At the detailed balance with unit sticking on optB88-vdW//rev-vdW-DF2 level, BHCl2 adsorbed on Ni(111) (remark: the same calculation in rev-vdW-DF2 missed its lab check on binding energies) shows a log10(kd/s⁻¹) for desorption at 200 °C of 2.1, a log10(kd/s⁻¹) for desorption at 300 °C of 4.7 and a log10(kd/s⁻¹) for desorption at 400 °C of 6.4. At the r2SCAN+rVV10 level, wurtzite Zn0.67Mg0.33O in which Na replaces 4.17% of the cations and 2.08% of the O sites are left vacant for charge compensation (unstressed, disorder represented by a single Zn30Mg16Na2O47 quasirandom cell) shows an average AIM (Bader) charge of Zn of 1.27 e, an average AIM (Bader) charge of Mg of 1.73 e, an average AIM (Bader) charge of Na of 0.85 e and an average AIM (Bader) charge of O of -1.44 e. At the dielectric-dependent range-separated hybrid r2SCAN level, Sn on B's site beside a vacancy of N in free-standing monolayer h-BN (remark: the conduction band edge is a weakly bound state; such values missed their lab check) shows a (+/0) CTL below the CBM of 6.08 eV and a (0/−) CTL below the CBM of 1.85 eV. At the G₀W₀@r2SCAN + r2SCAN relaxation energies level, Zr substituting for Ga (Zr_Ga) in zinc blende GaP in #216 (remark: less sure for a partly filled d or f shell; not converged with the cell's size; not checked against measurements) shows a (+/0) CTL above the VBM of 1.50 eV. At the r2SCAN ΔSCF on r2SCAN+rVV10 geometries level, a surface Ga atom (bonded to 4 O, and to N of the adsorbate; 0.8 Å below the adsorbate-free surface's top heavy atom) beside intact adsorbed Ti(NMe2)4 on a-InGaZnO4 with OH coverage of 6.9 nm⁻² (adsorption density 0.86 nm⁻²) (remark: its lab check passed, but had no case like this; one small patch, and a learned potential made the glass; the surface is metastable, as it has a lower form) shows a Ga 2p3/2 core-level shift with respect to the substrate line of -0.05 eV, an initial-state Ga 2p3/2 chemical shift referenced to the substrate signal of -0.24 eV and a screening component of the substrate-referenced gallium 2p3/2 binding-energy shift of 0.19 eV. According to PBE0-D3(BJ)/SMD//B3LYP-D4, OH⁻-mediated Si–N bond breaking in the Si(NH2)3-NH2 cluster model of silicon nitride in water (associative pathway, 3 additional explicit waters, etchant concentration 1 mol/L) (remark: this method missed its lab check; the change with temperature is unreliable; ωB97M-V's Si-N barriers are far below those from measured etch rates) has a log10 of the Eyring rate constant per bond (s⁻¹) at 80 °C and 1 M etchant of 0.3. At the RPBE//r2SCAN+rVV10 level, the removal of one surface atom as H2O(g) on initially bare amorphous Al2O3, after adsorbing 2.7 HF per nm² (1.11 nm² cell) (remark: not checked against measurements; a rebuilt layer, which a real surface needn't reach; an upper bound; one patch of a glass that a learned potential made) shows an E_removal (easiest site found, any ligands from the surface) of 2.45 eV. According to DD-r2SCAN, a substitutional Cr atom (Cr_Ge) in alpha-Ge (most stable geometry for each charge state) has an Ω_rel for q = -1 with EF at the valence-band maximum of 3.6 Å^3, a relaxation volume for q = -1, EF at the CBM of -4.2 Å^3, a (dE_f/dε_∥)_min over orientations, (001) biaxial strain, tension positive, q = -1, EF = E_VBM of -62 meV/%, a (dE_f/dε_∥)_max over orientations, (001) biaxial strain, tension positive, q = -1, EF = E_VBM of -1 meV/%, a lowest slope of formation energy vs. tensile strain among defect orientations, uniaxial stress along [110], charge -1, Fermi level at the valence band maximum of -76 meV/% and an upper limit over orientations of the formation energy vs. tensile strain slope, uniaxial stress along [110], charge -1, Fermi energy at the valence band edge of 15 meV/%. According to r2SCAN+rVV10 on rescaled rev-vdW-DF2 geometries, Si-terminated IrSi(011) with one Si atom in the surface plane replaced by In (axis convention b < a < c) (remark: the same calculation in rev-vdW-DF2 missed its lab check on pure metals) has a substitution energy E_sub with InH3 gas minus 3/2 H2 as the In reservoir and solid Si as the Si reservoir of -1.42 eV. At the scalar-relativistic LDA level, an isolated pair of neutral Ag and Ir atoms (lowest electronic state found, relative to the separate atoms) (remark: not checked against measurements; lacks spin-orbit coupling, which matters here) shows a potential energy of interaction with the atoms 1.8 Å apart of 4.211 eV, a potential energy of interaction with the atoms 2 Å apart of -0.414 eV, a potential energy of interaction with the atoms 2.2 Å apart of -2.263 eV and a potential energy of interaction with the atoms 2.4 Å apart of -2.754 eV. According to LAK on r2SCAN geometries, an O atom (neighbours Ga at 1.86 Å (which has 4 O), Zn at 1.95 Å (3 O), Zn at 2.00 Å (4 O), Zn at 2.02 Å (4 O); 3.37 Å from the defect) at an O vacancy (charge +1; the missing O was bonded to 4 Zn; nearest metals Zn at 1.8 Å, Zn at 1.9 Å, Zn at 2.4 Å, Zn at 3.0 Å and Zn at 3.1 Å) in a-GaZnO (Ga:Zn = 1:5) (remark: a learned potential made the glass; this form is never the stable one in HSE06) has a s contribution to the local spin moment in the PAW sphere of 0.004 electrons and a p-orbital spin population in the atom's PAW sphere of 0.038 electrons. According to r2SCAN+rVV10, the reaction O-H* + RuO4 → O-RuO3(OH)* at a full inhibitor layer of trimethoxy(phenyl)silane (bound by SiPh(OMe)3 + H* → SiC8H11O2* + CH4O; 2.1 per nm²), less one molecule per cell, on amorphous SiO2 with 4.1 OH per nm² (1.45 nm² cell) (remark: one patch of a glass that a learned potential made; the reference layer relaxed to a lower form; the slab has a lower form) has a smallest of 4 reacting H–O interatomic distances at the saddle point of 1.07 Å, a longest of 4 reacting H–O distances in the TS geometry of 1.35 Å and a dTS(Ru–O), reacting atoms of 2.18 Å. According to LAK on r2SCAN geometries, an O atom (bonded to 2 In and 1 Zn; 3.59 Å from the defect) at interstitial H (charge +1; as a hydroxyl; nearest metals Zn at 2.3 Å, Ga at 2.4 Å, Zn at 2.9 Å, Zn at 3.0 Å and In at 3.0 Å) in amorphous InGaZnO_x (In/Ga/Zn molar ratio 2/1/1) (remark: such values missed their lab check; a learned potential made the glass; the structure isn't a minimum in HSE06) has a C_Q(¹⁷O) of 3.35 MHz. According to harmonic transition-state theory on r2SCAN+rVV10//rev-vdW-DF2, the reaction SiClI* → SiI* + Cl* on Si-terminated PtSi(011) (axes b < a < c) (remark: the same calculation in rev-vdW-DF2 missed its lab check on barriers) has a 200 °C forward rate constant, log10(k/s⁻¹) of 9.7, a 300 °C forward rate constant, log10(k/s⁻¹) of 10.2, a 400 °C forward rate constant, log10(k/s⁻¹) of 10.6 and a log10 of the reverse reaction rate per site in s⁻¹ at unit coverages and 300 °C of 4.7. According to HSE06 (partly with r2SCAN force constants) + T-matrix, a substitutional Ru atom (Ru_C) in cubic diamond (C) (neutral charge state) (remark: not checked against measurements; from a small supercell, whose images affect the defect strongly) has a frequency of resonant phonon scattering of 6.4 THz. At the DFT (PBEsol) level, Ta3 cluster adsorbed on the clean (-111) surface of monoclinic HfO2 (lowest-lying isomer found, unreacted with the support) (remark: the same calculation in r2SCAN+rVV10 missed its lab check) shows an E_f/atom, referenced to the bulk metal of 2.74 eV and a binding energy per atom relative to free atoms (positive = bound) of 6.20 eV. At the rev-vdW-DF2 level, SiH3SiH2 adsorbed on Mo(110) precovered with 1.7 (CH3)3CN per nm² (1.75 nm² cell) (remark: this method missed its lab check on clean surfaces) shows an E_f (vs. SiH4(g), H2(g)) of -2.38 eV. According to hybrid DFT (HSE06), tetragonal (P42/nmc) HfO2 with Y on 12.5% of the cation sites and compensating vacancies on 3.12% of the O sites, with the dopants filling adjacent cation planes in turn, normal to the polar phase's a axis (variable-cell relaxation to zero stress, Hf28Y4O62 supercell) (remark: not checked against measurements; the tetragonal cell is distorted, and is tetragonal only on average) has a min(apc, bpc, cpc) of 5.094 Å, a bpc (apc ≤ bpc ≤ cpc) of 5.124 Å and a largest pseudocubic lattice parameter of 5.164 Å. According to ωB97X-D3(BJ), the transition state of the gas-phase reaction HfI4 + Si(OCH3)(OSiH3)3 → Hf(OSi(OSiH3)3)I3 + CH3I (singlet path; second reactant: a molecular model of a methoxy group; surface modeled: silica) (remark: another of the model's groups binds in the highest saddle, which may lie too low) has an imaginary-mode wavenumber (magnitude) of 588 1/cm, a length of the additional Hf-O bond between the two reactants of 2.33 Å, a Mayer bond order of the extra hafnium–oxygen bond connecting the two reactant fragments of 0.30 and a q_Hirshfeld (first reactant fragment) of -0.16 e. According to LAK on r2SCAN geometries, an O atom (bonded to 2 In and 1 Ga at 1.92 to 2.23 Å) in amorphous InGaZnO_x (In/Ga/Zn molar ratio 10/1/1) (quenched, defect-free, sample ID 3) (remark: such values missed their lab check; a learned potential made the glass) has a C_Q(¹⁷O) of 4.84 MHz. At the PBE0-D3(BJ)//ωB97X-D3(BJ) level, Br-atom loss on electron ionization of gaseous FeBr(CO)4 (products: Fe(CO)4⁺ + Br + 2 e⁻) (remark: not checked against measurements; a ground state's spin is unsure) shows a thermochemical onset at 0 K of 9.94 eV. According to DFT (PBEsol), Co at the Σ11 (332)[1-10] symmetric tilt grain boundary in fcc Cu (substituting for Cu, 3.34 solute atoms per nm²) (remark: the solute's site lies off the boundary plane) has a magnetic moment of the Co impurity of 1.39 μ_B. According to B3LYP-D4/C-PCM, the first intermediate of Si-N bond cleavage by HF in the silicon nitride cluster model Si(NHSiH3)(OH)2-NHSiH3 in water (3 further explicit waters, etchant at 1 mol/L, associative path; at this point: adduct) has a d(Si–N) for the bond to the leaving group of 1.723 Å, a silicon–fluorine distance in the new bond of 1.718 Å and an angle between the newly formed bond and the leaving-group bond of 92 deg. According to r2SCAN+rVV10//rev-vdW-DF2, the reaction SiF2I2* → SiFI2* + F* on Si-terminated CoSi2(111) (remark: the same calculation in rev-vdW-DF2 missed its lab check; the path may rise further; only an estimate, as no saddle converged) has a forward barrier Ea,fwd, referenced to the adsorbed reactant of 0.97 eV and a saddle-point energy with respect to the gaseous reactant of 0.47 eV. At the RPBE on rescaled r2SCAN geometries level, a free-standing [110] NW (diameter 0.66 nm) of Al in #225 (6 atoms in one repeat length) (remark: this method missed its lab check on elements' work functions) shows a work function of 4.29 eV. At the PBE0-D4//rev-vdW-DF2 level, solid Ga2(C6H12NO)2(Me)4 (C6H12NO has SMILES CC([O-])=NC(C)(C)C) (molecular crystal, space group P-1, hypothetical packing copied from the Al analogue) (remark: the same calculation in rev-vdW-DF2 missed its lab check on differences between like compounds; melting and decomposition are ignored; this method overstates metal-organics' vapor pressures, on average over tenfold; a free molecule has an imaginary mode) shows a vapour pressure at -25 °C expressed as log₁₀(p/Pa) of 0.3, a vapour pressure at 25 °C expressed as log₁₀(p/Pa) of 2.9, a vapour pressure at 75 °C expressed as log₁₀(p/Pa) of 4.7 and a temperature for a sublimation pressure of 1 Torr of 282 K. According to DFT (r2SCAN), cadmium-doped wurtzite ZnO (41.7% of cation sites) (unstressed, disorder represented by a single Zn28Cd20O48 quasirandom cell) (remark: the same calculation in HSE06 missed its lab check) has a computed bandgap energy (counting any defect levels) of 0.59 eV. At the DFT (r2SCAN) level, Co_i diffusion in anatase TiO2 (path: the lowest for long-range travel, charge +3) (remark: a rival form or path lies close; the supercell may bias an open shell's anisotropy; not checked against measurements) shows a rate of change of the diffusion barrier with equibiaxial tensile strain in the (001) plane of -9 meV/%, a lowest (signed) strain coefficient of the migration energy among orientations, under uniaxial tension along [100] of -41 meV/% and a maximum strain derivative of the migration barrier over orientations, uniaxial stress along [100] (tensile strain positive) of 34 meV/%. At the PBEsol ΔSCF on r2SCAN+rVV10 geometries level, a surface O atom (bonded to H and 2 La, and to Hf of the adsorbate; 0.1 Å above the adsorbate-free surface's top heavy atom) beside the adsorbed product of the step O-H* + Hf(NMe2)4 → O-Hf(NMe2)3* + HNMe2 on hexagonal La2O3(0001) hydroxylated to 10.0 OH groups/nm² (adsorption density 0.83 nm⁻²) (remark: its lab check passed, but had no case like this; one of several forms of this termination; the surface is metastable, as it has a lower form; the substrate's O line converged slowly; the product may have lower forms; a little less sure, as it converged slowly) shows an O 1s core-level shift with respect to the substrate line of 2.48 eV. At the transition-state theory on optB88-vdW//r2SCAN+rVV10 level, the reaction O-H* + Ru(EtCp)2 → O-Ru(EtCp)* + EtCpH (Ru(EtCp)2 = bis(ethylcyclopentadienyl)ruthenium) at a full inhibitor layer of butanethiol (bound by BuSH + OH* → C4H9S* + H2O; 3.0 per nm²), less one molecule per cell, on hydroxylated m-ZrO2(-111) with 4.5 × 10¹⁴ bridging OH/cm² (10 Pa gas pressure, 1.33 nm² cell) (remark: not checked against measurements; from a constrained structure, not a true saddle; other bonds change too; with estimated vibrations) shows a log10 of the net rate per site in s⁻¹ at 150 °C, for this reaction in the absence of competing ones of -16.4, a log10 of the net rate per site in s⁻¹ at 250 °C, for this reaction in the absence of competing ones of -13.1 and a log10 of the net rate per site in s⁻¹ at 350 °C, for this reaction in the absence of competing ones of -11.2. According to ωB97M-V//ωB97X-D3(BJ), gaseous CrO2(NH2)2 (name: diamidodioxochromium) (remark: not checked against measurements; unsure, as CCSD(T) disagrees; the double hybrid and the other functionals disagree; a structure keeps a stray imaginary mode) has a VEA of 1.50 eV and an AEA of 2.35 eV. According to TASK on r2SCAN+rVV10 geometries, a shorted capacitor of wurtzite AlN (0001) between Al(111) electrodes (6 cation planes thick, fcc Al strained to fit the film, abrupt single-domain model) (remark: the same calculation in HSE06 missed its lab check; the film is so thin that its interfaces distort its middle; an electrode reconstructed) has a φBn at the interface where P points from the electrode into the film of 3.00 eV, an n-type SBH (polarization into the interface) of 3.15 eV, a p-type SBH (polarization away from the interface) of 3.01 eV and a p-type Schottky barrier with polarisation pointing towards the interface of 2.86 eV.